Calculated properties

1. GeRhTe3, neutral Ge on the Te site (Ge_Te) in a sheet, 30-atom supercell, elemental reference states: r2SCAN formation enthalpy 0.9 eV
2. Hf3W3C4Si2 (space group P3m1, trigonal), neutral Hf vacancy (V_Hf) (site 3 of 3), 48-atom supercell, elemental reference states: PBEsol (remark: doubtful: the cells may differ in a second way, such as a distortion that only some of them made, so their differences needn't come from the stated change) formation enthalpy 6.6 eV
3. Hf2CrSi2 (space group P4/mbm), neutral Hf vacancy, 30-atom cell, from the pure elements: PBEsol formation enthalpy 4.0 eV
4. YRhAu2 (space group P4/mmm, tetragonal), neutral Rh vacancy (V_Rh), 32-atom supercell, elemental reference states: r2SCAN formation enthalpy 1.4 eV